Calculated properties

* CH<sub>4</sub> on the bare cobalt (0001) surface, 1.19 intact molecules per nm²: r2SCAN+rVV10 shortest non-bonded adsorbate H to surface Co distance 2.88 Å, largest change in C–H bond distance upon adsorption 0.004 Å